Computed values

| Formula | Space group | Case | Theory | Remark | Result |
|---|---|---|---|---|---|
| tetradymite-type Sb2SeTe2 | R-3m | sheet, 1 layer | DFT (LDA) | - | cleavage energy E_cl 0.30 J/m^2 |
| Mo2W2Nb | #69 | (010) surface, slab thickness = 9.0 Å | DFT (PBE) | - | N(E_F) 0.777 states/eV per atom |
| AlGaLa2O6 | #148 | Ge-on-Ga substitution (Ge(Ga)), 1 of 4 replaced | DFT (PBE) | - | cell parameter a 5.535 angstrom; unit-cell edge length c 13.37 angstrom; average nearest-neighbor distance at the 6-coordinate dopant site 2.075 angstrom; relative change in mean atomic volume 1.395 % |
| NiPtRu2 | #47 | (110) surface, slab thickness = 6.5 Å | optB88-vdW | - | WF 5.23 eV |
| L21 Co2FeGe | - | (110) surface, slab thickness = 4.0 Å | DFT (PBEsol) | - | calculated electronic band gap 0.00 eV |
| ZnWO4 | P2/c | (010) surface, 17.5 Å film | SevenNet-l3i5 (machine-learned potential) | - | surface energy γ 0.32 J/m^2 |
| Mo3WTe8 | #25 | neutral vacancy on the Te sublattice (V(Te)) (site 3 of 4), 24-site supercell | GLLB-SC | - | calculated widest band gap in the vicinity of the Fermi level 0.318 eV; calculated ε(lowest unoccupied) − ε(highest occupied) 0.318 eV |
| WNbO4 | #119 | (100) surface, slab thickness = 4.0 Å | RPBE | doubtful: it includes the strain energy of another functional's geometry | surface energy γ 0.81 J/m^2 |